First-principles data

Compound & Space group & Method & Remark & Result \\
\hline
Al$_7$P$_3$As$_4$ & R3m, #160 & DFT (PBEsol) & - & elastic constant C13 41.55 GPa; elastic constant C33 151.5 GPa; elastic constant C44 36.95 GPa; Poisson's ratio (Hill average) 0.272; Vickers hardness (empirical estimate) 6.349 GPa; longitudinal speed of sound in a polycrystal 6.512 km/s \\
BaGeP$_2$ & I-42d, #122 & DFT (PBEsol) & - & elastic constant C13 29.38 GPa; elastic constant C33 53.52 GPa; elastic constant C44 19.61 GPa; Poisson's ratio (Hill average) 0.298; longitudinal speed of sound in a polycrystal 4.286 km/s; transverse speed of sound in a polycrystal 2.297 km/s \\
BaPdInAl & R3m, #160 & DFT (PBEsol) & - & elastic constant C13 29.72 GPa; elastic constant C33 68.36 GPa; elastic constant C44 17.44 GPa; Drude plasma energy (mean over directions) 4.299 eV; Drude plasma energy (in the basal plane) 4.924 eV; Drude plasma energy (along c) 2.636 eV \\
BaGaPO & P3m1 & DFT (PBEsol) & - & elastic constant C13 45.30 GPa; elastic constant C33 95.95 GPa; elastic constant C44 33.32 GPa; Poisson's ratio (Hill average) 0.298; longitudinal speed of sound in a polycrystal 4.696 km/s; transverse speed of sound in a polycrystal 2.517 km/s \\
Al$_2$CS & P-4m2, #115 & DFT (LDA) & - & elastic constant C13 82.96 GPa; elastic constant C33 192.7 GPa; elastic constant C44 84.81 GPa; Poisson's ratio (Hill average) 0.260; longitudinal speed of sound in a polycrystal 8.859 km/s; transverse speed of sound in a polycrystal 5.049 km/s \\
Ti$_2$VRh & P4/mmm, #123 & hybrid DFT (HSE06) & - & elastic constant C13 122.0 GPa; elastic constant C33 287.4 GPa; elastic constant C44 93.52 GPa; Poisson's ratio (Hill average) 0.316; longitudinal speed of sound in a polycrystal 6.431 km/s; transverse speed of sound in a polycrystal 3.333 km/s \\
Cd$_2$Al$_2$S$_2$Se$_3$ & P-3m1, #164 & PBEsol+D3(BJ) & - & elastic constant C13 28.24 GPa; elastic constant C33 73.26 GPa; elastic constant C44 16.93 GPa; Poisson's ratio (Hill average) 0.308 \\
MnSnTaS$_6$ & P3m1, #156 & rVV10 & - & elastic constant C13 15.72 GPa; elastic constant C33 41.47 GPa; elastic constant C44 10.58 GPa; largest spin moment on one atom 2.946 μB; Poisson's ratio (Hill average) 0.255 \\
CaAg$_2$S$_2$ & P-3m1, #164 & DFT (PBEsol) & - & elastic constant C13 49.52 GPa; elastic constant C33 103.9 GPa; elastic constant C44 33.15 GPa; Poisson's ratio (Hill average) 0.313; longitudinal speed of sound in a polycrystal 4.560 km/s; transverse speed of sound in a polycrystal 2.380 km/s \\
LiIn$_2$AsTe$_2$ & I-4m2, #119 & BEEF-vdW & - & elastic constant C13 21.80 GPa; elastic constant C33 39.36 GPa; elastic constant C44 16.19 GPa; Poisson's ratio (Hill average) 0.292; longitudinal speed of sound in a polycrystal 3.190 km/s; transverse speed of sound in a polycrystal 1.728 km/s \\
Pd2AlGa & P4/mmm & HSE12 & - & elastic constant C13 146.4 GPa; elastic constant C33 210.2 GPa; elastic constant C44 70.29 GPa; Poisson's ratio (Hill average) 0.368; longitudinal speed of sound in a polycrystal 5.052 km/s; transverse speed of sound in a polycrystal 2.309 km/s \\
BeZn$_3$S$_4$ & I-42m, #121 & DFT (PBEsol) & - & elastic constant C13 65.88 GPa; elastic constant C33 116.8 GPa; elastic constant C44 54.38 GPa; Poisson's ratio (Hill average) 0.291; longitudinal speed of sound in a polycrystal 5.942 km/s; transverse speed of sound in a polycrystal 3.228 km/s \\
CaCr$_2$As$_2$ & P-3m1, #164 & DFT (PBEsol) & not the ground state & elastic constant C13 39.66 GPa; elastic constant C33 108.3 GPa; elastic constant C44 47.28 GPa; largest spin moment on one atom 3.075 μB; Poisson's ratio (Hill average) 0.250; longitudinal speed of sound in a polycrystal 4.587 km/s \\
Ag$_2$CdVTe$_4$ & I-42m, #121 & DFT (PBEsol) & - & elastic constant C13 43.81 GPa; elastic constant C33 53.43 GPa; elastic constant C44 11.33 GPa; largest spin moment on one atom 1.204 μB; Poisson's ratio (Hill average) 0.410; longitudinal speed of sound in a polycrystal 3.178 km/s \\
TiAs2O6H2 & P-3 & HSE06+D3(BJ) & - & elastic constant C13 21.21 GPa; elastic constant C33 40.12 GPa; elastic constant C44 30.78 GPa; Poisson's ratio (Hill average) 0.140 \\
CsBeSb & P-6m2, #187 & DFT (PBEsol) & - & elastic constant C13 7.15 GPa; elastic constant C33 56.98 GPa; elastic constant C44 14.31 GPa; Poisson's ratio (Hill average) 0.217; longitudinal speed of sound in a polycrystal 3.596 km/s; transverse speed of sound in a polycrystal 2.163 km/s \\
MgGa$_2$Te$_4$ & R-3m, #166 & HSE06+D3(BJ) & - & elastic constant C13 14.76 GPa; elastic constant C33 62.28 GPa; elastic constant C44 14.70 GPa; Poisson's ratio (Hill average) 0.271 \\
MgZn$_7$S$_6$Se$_2$ & P3m1, #156 & DFT (PBEsol) & - & elastic constant C13 43.28 GPa; elastic constant C33 132.1 GPa; elastic constant C44 24.31 GPa; Poisson's ratio (Hill average) 0.318; longitudinal speed of sound in a polycrystal 5.118 km/s; transverse speed of sound in a polycrystal 2.644 km/s \\
BaMgAg2 & R-3m & HSE03 & - & elastic constant C13 16.04 GPa; elastic constant C33 42.77 GPa; elastic constant C44 11.97 GPa; Poisson's ratio (Hill average) 0.288; longitudinal speed of sound in a polycrystal 3.100 km/s; transverse speed of sound in a polycrystal 1.691 km/s \\
La3YS6 & P3m1 & DFT (PBEsol) & - & elastic constant C13 54.27 GPa; elastic constant C33 59.75 GPa; elastic constant C44 41.89 GPa; Poisson's ratio (Hill average) 0.356; longitudinal speed of sound in a polycrystal 4.407 km/s; transverse speed of sound in a polycrystal 2.081 km/s \\
Ti$_2$Pt & I4/mmm, #139 & hybrid DFT (HSE06) & - & elastic constant C13 147.3 GPa; elastic constant C33 215.4 GPa; elastic constant C44 106.7 GPa; Poisson's ratio (Hill average) 0.310; longitudinal speed of sound in a polycrystal 5.282 km/s; transverse speed of sound in a polycrystal 2.769 km/s \\
HfRhPtZn & I-4m2, #119 & hybrid DFT (HSE06) & - & elastic constant C13 166.2 GPa; elastic constant C33 284.0 GPa; elastic constant C44 99.89 GPa; Poisson's ratio (Hill average) 0.322; longitudinal speed of sound in a polycrystal 4.586 km/s; transverse speed of sound in a polycrystal 2.350 km/s \\
BeZn$_4$S$_5$ & R3m, #160 & DFT (PBEsol) & - & elastic constant C13 48.08 GPa; elastic constant C33 158.2 GPa; elastic constant C44 33.22 GPa; Poisson's ratio (Hill average) 0.301; longitudinal speed of sound in a polycrystal 5.788 km/s; transverse speed of sound in a polycrystal 3.089 km/s \\
SrCa$_2$Sb$_2$ & P-3m1, #164 & DFT (r2SCAN) & - & elastic constant C13 22.61 GPa; elastic constant C33 39.91 GPa; elastic constant C44 25.46 GPa; Poisson's ratio (Hill average) 0.263; longitudinal speed of sound in a polycrystal 3.934 km/s; transverse speed of sound in a polycrystal 2.231 km/s \\